Q: What does r2SCAN meta-GGA give for an O atom (bonded to 2 Ga and 1 Zn; 3.59 Å from the defect) at an O vacancy (charge +2; the missing O was bonded to 2 Ga and 2 Zn; nearest metals Ga at 2.1 Å, Zn at 2.2 Å, Ga at 2.4 Å, Ga at 3.5 Å and Zn at 3.5 Å) in non-crystalline Ga-Zn oxide of metal composition Ga:Zn = 2:1 (remark: such values missed their lab check; a learned potential made the glass; includes a lasting rearrangement of the glass)?
A: The quadrupole coupling C_Q of ¹⁷O is 5.26 MHz and the field-gradient asymmetry η is 0.10.